Computed values

[SOGGA] CaRu₂S₅O (Cm) (remark: doubtful: it includes the strain energy of another functional's geometry): energy of mixing from CaRu2O6 and CaRu2S6 in the P-31m structure = 29.5 meV/atom